Simulation summary

Task: estimate the r2SCAN with HSE06 band edges result for a Si atom occupying a B lattice site in Sr₂BN₂F in No. 62 (optimal growth conditions for forming the defect).
Answer: formation energy with the Fermi level at midgap 2.61 eV

Task: estimate the r²SCAN result for an As–Mg defect pair (As_{Si}–Mg_{Si}) in α-quartz silica in No. 154 (remark: the host may rearrange around As_Si–Mg_Si(+2); the host may rearrange around Mg_Si(+1); a lower state of Mg_Si(+1) may be missing).
Answer: binding energy E_b (isolated defects minus complex) for As_{Si}¹⁺ + Mg_{Si}¹⁺ ⇌ (As_{Si}–Mg_{Si})²⁺ 0.29 eV

Task: estimate the r²SCAN result for the PdNiTi₄(101) surface in No. 123 (terminated by 2 Ti, with NiPd beneath).
Answer: vertical relaxation of surface titanium (negative towards the centre of the slab) -0.14 Å

Task: estimate the HSE06 result for a randomly mixed alloy of BaMo₀.₂Zr₀.₈(PO₄)₂ in No. 12.
Answer: computed band gap 2.05 eV

Task: estimate the HSE06 result for a Li atom occupying a Cd lattice site in Zn₂CdTe₃ in No. 9.
Answer: charge-state transition level (0/1-) referenced to the VBM 0.06 eV and charge-state transition level (0/1-) under the CBM 1.96 eV

Q: What does r²SCAN give for a randomly mixed alloy of Y₅Ir₁.₅Rh₀.₅In₄ in No. 55?
A: The atomic volume is 24.1 A^3/atom.

Task: estimate the r²SCAN result for a neutral missing As atom in zinc blende gallium arsenide in No. 216 (at the As-rich extreme).
Answer: defect formation energy 3.91 eV

Q: What does HSE06 give for the perovskite lanthanum yttrium oxide(100) surface (terminated by 2 O, with LaO beneath, from the bulk band edges)?
A: The EA is 0.09 eV.

Task: estimate the r2SCAN with HSE06 band edges result for a N atom occupying an O lattice site in Li₂Mg₂S₃O₁₂ in No. 60 (8d: 0.18, 0.17, 0.74).
Answer: charge-state transition level (1+/0) referenced to the VBM 0.97 eV, charge-state transition level (1+/0) under the CBM 6.79 eV, charge-state transition level (0/1-) referenced to the VBM 3.04 eV and charge-state transition level (0/1-) under the CBM 4.72 eV

Q: What does HSE06 give for an Al atom occupying a Dy lattice site in dysprosium oxide (Dy₂O₃) in No. 206 (8a position with (x, y, z) = (0, 0, 0)) (remark: further charges may be stable; 4f levels left out)?
A: The charge-state transition level (0/2-) referenced to the VBM is 5.40 eV and the charge-state transition level (0/2-) under the CBM is 0.08 eV.

Q: What does r²SCAN give for the PaCs₂F₇(101̄) surface in No. 15 (F-terminated, with Cs beneath, from the bulk band edges)?
A: The EA is 3.05 eV.

Q: What does r2SCAN+U give for the O3-sodium chromite(101̄4) surface in No. 166 (O-terminated, with NaCr beneath)?
A: The vertical relaxation of surface oxygen (negative towards the centre of the slab) is -0.03 Å.

Q: What does r2SCAN with HSE06 band edges give for interstitial N in Zr₃O₃N₂ in No. 63 (optimal growth conditions for forming the defect) (remark: further charges may be stable)?
A: The formation energy with the Fermi level at midgap is 3.29 eV.

Q: What does r2SCAN+rVV10 give for the (001) surface of Ba(OH)I in Pnma (ending in I over H, from the bulk band edges)?
A: The EA is 1.63 eV.

Q: What does r²SCAN give for a neutral missing O atom in La₂O₄ in No. 12 (4i site at (0.43, 0, 0.57), O-rich conditions)?
A: The defect formation energy is 0.74 eV.

Task: estimate the r²SCAN result for the ZrCu₂Sr₂Se₅(201̄) surface in No. 12 (terminated by half a plane of ZrSe₂, with Cu beneath, from the bulk band edges).
Answer: ionisation energy 5.35 eV

Q: What does r2SCAN+rVV10 give for CoBaP in No. 129?
A: The atomic volume is 24.4 A^3/atom.

Task: estimate the r2SCAN with HSE06 band edges result for an Ir atom occupying a Si lattice site in β-silicon nitride (optimal growth conditions for forming the defect).
Answer: formation energy with the Fermi level at midgap 6.50 eV

Task: estimate the r²SCAN result for the (001) face of manganese aluminum (MnAl) in No. 51 (Mn-terminated, with 2 Al beneath).
Answer: m_loc of the uppermost Mn sites 3.88 μB

Task: estimate the r²SCAN result for a neutral missing Mn atom in Ag₃Pd₁₂Mn in No. 123 (at the Mn-rich extreme).
Answer: formation energy before geometry optimization 2.85 eV and ΔM_tot -4.1 μB

Task: estimate the r2SCAN+U result for the SnCr₂TeO₈(112) surface in No. 65 (terminated by 4 O, with Cr₂SnTe beneath, from the bulk band edges).
Answer: EA 5.36 eV

Q: What does r2SCAN+rVV10 give for the rock salt cesium hydride(111) surface (terminated by half a plane of Cs, with H beneath, from the bulk band edges)?
A: The EA is -0.61 eV.

Task: estimate the HSE06 result for an oxygen–silicon divacancy (v_{O}–v_{Si}) in disilicon dinitride oxide (Si₂N₂O) in No. 36 (remark: v_O–v_Si(-3) may not be converged).
Answer: charge-state transition level (2-/3-) referenced to the VBM 4.20 eV and charge-state transition level (2-/3-) under the CBM 2.41 eV

Task: estimate the r2SCAN with HSE06 band edges result for a N atom occupying an O lattice site in ZrSr₆O₈ in No. 225 (atomic position 24e: 0.21, 0, 0) (remark: further charges may be stable).
Answer: charge-state transition level (3+/1+) referenced to the VBM 1.16 eV, charge-state transition level (3+/1+) under the CBM 4.14 eV, charge-state transition level (1+/0) referenced to the VBM 1.51 eV, charge-state transition level (1+/0) under the CBM 3.79 eV, charge-state transition level (0/1-) referenced to the VBM 2.43 eV and charge-state transition level (0/1-) under the CBM 2.87 eV